According to GGA-PBEsol, Pb2ZnReO6 (space group Fm-3m, No. 225) has a density of states within about 0.2 eV of the Fermi level of 0.393 states/eV per atom and a largest spin moment on one atom of 0.003 μB.